Simulation summary

| crystal | space group | system | method | remark | E_vac − E_CBM [eV] | experiment |
|---|---|---|---|---|---|---|
| Li2FeCoO4 | C2/m | (010) surface, 5.6 Å film | DFT-PBEsol | - | 4.6 | - |
| Ge₂Sc₂Se₂Te₃ | Cm | (010) face, 5.7 Å thick layer | DFT-HSE06 | - | 3.2 | - |
| wurtzite BeO | P63mc | (11-20) surface, 10.8 Å film | PW91 | - | 1.3 | BeO (P63mc): electron affinity = 1.5 eV |
| SnPbGe₂ | P3m1 | (112̄0) face, 4.5 Å thick layer | PBE+D3 | - | 4.3 | - |
| HgZnTe₂ | R3m | (112̄0) face, 4.4 Å thick layer | DFT-PBE | - | 3.3 | - |
| ZnHgSSe | R3m | (112̄0) face, 8.1 Å thick layer | PW91 | - | 4.5 | - |
| LiInAsCl | R3m | (112̄0) face, 6.3 Å thick layer | HSE06@PBE | - | 3.7 | - |
| hafnium titanate | I4̄m2 | (100) face, 7.8 Å thick layer | DFT-PBE | - | 3.7 | - |
| Sr2TiSnO6 | I4/m | (100) surface, 5.6 Å film | DFT-PBEsol | - | 2.4 | - |
| SnBiSbTe₄ | R3m | nanosheet, N = 2 layers | DFT-PBE | doubtful | 4.4 | - |
| CdZnCl₄ | P2/m | nanosheet, N = 2 layers | PBE0@PBE | - | 3.2 | - |
| Cd₂PI | R3m | (112̄0) face, 8.7 Å thick layer | DFT (LDA) | - | 4.2 | - |
| potassium chloride | - | (110)-oriented film, thickness ≈ 11 Å, Na substituted for the outermost K | revPBE | - | 1.7 | - |
| SnPt₂S₆ | P3̄1m | nanosheet, 1-layer | PBE+D3(BJ) | - | 4.4 | - |
| beta-germanium nitride | P6₃/m | (0001) face, 4.7 Å thick layer | WC | - | 5.8 | - |
| rutile hafnium oxide | - | (001) face, 4.8 Å thick layer | HSE06@PBE | - | 1.9 | HfO2 (phase not stated): electron affinity = 2.5 eV |